Calculated properties

compound & system & functional & remark & result \\
\hline
amorphous gallium-zinc oxide (2:1 Ga:Zn) & Ga atom (bonded to 4 O; 3.33 Å from the defect) at interstitial H (charge +1; as a hydroxyl; nearest metals Ga at 2.3 Å, Ga at 2.4 Å, Ga at 2.6 Å, Ga at 3.3 Å and Ga at 3.3 Å) & r²SCAN & such values missed their lab check; a learned potential made the glass & NQCC C_Q for Ga-71 -6.5 MHz; quadrupolar asymmetry 0.16 \\
Ni at the Σ13 (510)[001] symmetric tilt grain boundary in bcc Mo & substituting for Mo 1.6 Å from the boundary plane, one solute atom per 0.76 nm² & r²SCAN & this method missed its lab check & segregation energy from substitutional solution in bulk molybdenum (negative when the solute is bound) -0.15 eV \\